With PBE, we obtain for CdO [Fm-3m] a shear modulus (Hill average) of 43.72 GPa, a Young's modulus (Hill average) of 117.7 GPa, an elastic constant C11 of 180.7 GPa, an elastic constant C12 of 101.0 GPa, an elastic constant C44 of 46.51 GPa and a Poisson's ratio (Hill average) of 0.346.
With PBEsol, we obtain for In4P2AsSb [P-42m] a shear modulus (Hill average) of 25.75 GPa, a Young's modulus (Hill average) of 66.97 GPa, an elastic constant C11 of 78.33 GPa, an elastic constant C12 of 44.62 GPa, an elastic constant C13 of 44.39 GPa and an elastic constant C33 of 80.02 GPa.
Calculations on monoclinic Co2PtNiGe8 [C2/m] with PET-OMat-S (machine-learned potential) yield a shear modulus (Hill average) of 26.95 GPa, a Young's modulus (Hill average) of 75.17 GPa, a Poisson's ratio (Hill average) of 0.395, a longitudinal speed of sound in a polycrystal of 4.341 km/s, a transverse speed of sound in a polycrystal of 1.812 km/s and an elastic Debye temperature of 241.8 K.
With GFN1-xTB (tight binding), we obtain for rhombohedral Al4NPAs2 [R3m] a shear modulus (Hill average) of 25.09 GPa, a Young's modulus (Hill average) of 67.49 GPa, an elastic constant C11 of 110.3 GPa, an elastic constant C12 of 64.33 GPa, an elastic constant C13 of 42.06 GPa and an elastic constant C33 of 135.6 GPa.
With PET-OMat-S (machine-learned potential), we obtain for rhombohedral Ga7P3Sb4 [R3m] a shear modulus (Hill average) of 31.74 GPa, a Young's modulus (Hill average) of 79.32 GPa, an elastic constant C11 of 97.96 GPa, an elastic constant C12 of 32.12 GPa, an elastic constant C13 of 25.58 GPa and an elastic constant C33 of 113.1 GPa.
Calculations on monoclinic In2Ga2NAs3 [Pm] with MACE-MPA-0+D3(BJ) (machine-learned potential) yield a shear modulus (Hill average) of 26.01 GPa and a Young's modulus (Hill average) of 68.99 GPa.
With SevenNet-0 (machine-learned potential), we obtain for rhombohedral Y3AlO6 [R3] a shear modulus (Hill average) of 64.85 GPa, a Young's modulus (Hill average) of 168.7 GPa, an elastic constant C11 of 268.8 GPa, an elastic constant C12 of 134.1 GPa, an elastic constant C13 of 87.38 GPa and an elastic constant C33 of 168.7 GPa.
Calculations on hexagonal Na6SbBi [P-6m2] (at the lattice parameters of Na6AsBi) with PBEsol yield a shear modulus (Hill average) of 14.48 GPa, a Young's modulus (Hill average) of 36.66 GPa, an elastic constant C11 of 53.44 GPa, an elastic constant C12 of 20.17 GPa and an elastic constant C13 of 7.45 GPa.
With MACE-MPA-0+D3(BJ) (machine-learned potential), we obtain for Sc2InGaO6 [R3] a shear modulus (Hill average) of 73.53 GPa, a Young's modulus (Hill average) of 192.7 GPa, an elastic constant C11 of 291.7 GPa, an elastic constant C12 of 139.0 GPa, an elastic constant C13 of 108.6 GPa and an elastic constant C33 of 240.2 GPa.
With PET-OMat-S (machine-learned potential), we obtain for AuCd [Pm-3m] (on the lattice of AuZn) a shear modulus (Hill average) of 36.02 GPa, a Young's modulus (Hill average) of 102.9 GPa, an elastic constant C11 of 242.5 GPa, an elastic constant C12 of 234.9 GPa, an elastic constant C44 of 102.7 GPa and a Poisson's ratio (Hill average) of 0.428.
With PET-OMat-S (machine-learned potential), we obtain for rhombohedral Al2PAs [R3m] a shear modulus (Hill average) of 42.40 GPa, a Young's modulus (Hill average) of 106.7 GPa, an elastic constant C11 of 137.8 GPa, an elastic constant C12 of 45.23 GPa, an elastic constant C13 of 37.43 GPa and an elastic constant C33 of 147.2 GPa.
Calculations on BaSb2 [P6/mmm] with PET-MAD-S 1.6 (machine-learned potential) yield a shear modulus (Hill average) of 11.82 GPa, a Young's modulus (Hill average) of 31.88 GPa, an elastic constant C11 of 69.05 GPa, an elastic constant C12 of 52.31 GPa, an elastic constant C13 of 10.59 GPa and an elastic constant C33 of 51.02 GPa.
With PET-MAD-S 1.6 (machine-learned potential), we obtain for trigonal In2GaYN4 [P3m1] a shear modulus (Hill average) of 49.33 GPa, a Young's modulus (Hill average) of 132.2 GPa, an elastic constant C11 of 210.6 GPa, an elastic constant C12 of 99.04 GPa, an elastic constant C13 of 96.47 GPa and an elastic constant C33 of 229.5 GPa.
With MACE-MPA-0 (machine-learned potential), we obtain for TaSbO5 [P2/m] a shear modulus (Hill average) of 96.51 GPa, a Young's modulus (Hill average) of 244.8 GPa, a Poisson's ratio (Hill average) of 0.268, a longitudinal speed of sound in a polycrystal of 6.534 km/s, a transverse speed of sound in a polycrystal of 3.677 km/s and an elastic Debye temperature of 521.8 K.
Calculations on rhombohedral LaGaB2O6 [R3] with PBE yield a shear modulus (Hill average) of 35.28 GPa, a Young's modulus (Hill average) of 94.80 GPa, an elastic constant C11 of 204.0 GPa, an elastic constant C12 of 79.00 GPa and an elastic constant C13 of 67.54 GPa.
Calculations on monoclinic Ga5AlAs6 [Pm] with GFN1-xTB (tight binding) yield a shear modulus (Hill average) of 26.87 GPa and a Young's modulus (Hill average) of 68.53 GPa.
With PET-MAD-S 1.6 (machine-learned potential), we obtain for Zr4AlN3 [P63/mmc] a shear modulus (Hill average) of 112.4 GPa, a Young's modulus (Hill average) of 274.2 GPa, an elastic constant C11 of 312.1 GPa, an elastic constant C12 of 90.22 GPa, an elastic constant C13 of 102.0 GPa and an elastic constant C33 of 261.3 GPa.
Calculations on monoclinic Pb5GeS4Se2 [C2/m] with SevenNet-l3i5 (machine-learned potential) yield a shear modulus (Hill average) of 25.05 GPa, a Young's modulus (Hill average) of 64.71 GPa, a Poisson's ratio (Hill average) of 0.292, a longitudinal speed of sound in a polycrystal of 3.444 km/s, a transverse speed of sound in a polycrystal of 1.868 km/s and an elastic Debye temperature of 207.1 K.
In experiments on BN (F-43m), the shear modulus is 405 GPa (cubic (c-BN)), the Young's modulus is 850 GPa (cubic, polycrystal, bulk, 100 nm indent depth, nanoindentation), the C11 is 820 GPa (cubic, 298 K), the C12 is 190 GPa (cubic (c-BN)) and the C44 is 480 GPa (cubic). With MACE-MPA-0 (machine-learned potential), we obtain for zincblende boron nitride a shear modulus (Hill average) of 307.0 GPa, a Young's modulus (Hill average) of 713.0 GPa, an elastic constant C11 of 682.0 GPa, an elastic constant C12 of 184.9 GPa and an elastic constant C44 of 353.6 GPa.
Calculations on Ti4InAlN2 [P-6m2] with MACE-MPA-0 (machine-learned potential) yield a shear modulus (Hill average) of 97.16 GPa, a Young's modulus (Hill average) of 239.2 GPa, an elastic constant C11 of 273.3 GPa, an elastic constant C12 of 76.75 GPa, an elastic constant C13 of 79.78 GPa and an elastic constant C33 of 318.6 GPa.
Calculations on Ca2LaRuO6 [R-3] with SevenNet-l3i5 (machine-learned potential) yield a shear modulus (Hill average) of 52.21 GPa, a Young's modulus (Hill average) of 136.3 GPa, an elastic constant C11 of 216.0 GPa, an elastic constant C12 of 100.1 GPa, an elastic constant C13 of 67.95 GPa and an elastic constant C33 of 166.6 GPa.
With PET-OMat-S (machine-learned potential), we obtain for hexagonal MoCrC2 [P63/mmc] a shear modulus (Hill average) of 238.3 GPa, a Young's modulus (Hill average) of 582.3 GPa, an elastic constant C11 of 583.7 GPa, an elastic constant C12 of 169.4 GPa, an elastic constant C13 of 225.9 GPa and an elastic constant C33 of 769.6 GPa.
With PBEsol, we obtain for orthorhombic RbNbS3 [Amm2] a shear modulus (Hill average) of 17.37 GPa, a Young's modulus (Hill average) of 45.68 GPa, a Poisson's ratio (Hill average) of 0.315, a longitudinal speed of sound in a polycrystal of 4.080 km/s, a transverse speed of sound in a polycrystal of 2.119 km/s and an elastic Debye temperature of 246.2 K.
Measurements on AlN (P63mc) find a shear modulus of 137 GPa (ceramic, 298 K) and a Young's modulus of 310 GPa (ceramic, 99.8% pure). With optB88-vdW, we obtain for hexagonal aluminium nitride (AlN) [P-6m2] a shear modulus (Hill average) of 50.48 GPa, a Young's modulus (Hill average) of 129.7 GPa, an elastic constant C11 of 414.6 GPa, an elastic constant C12 of 262.0 GPa and an elastic constant C13 of 27.74 GPa.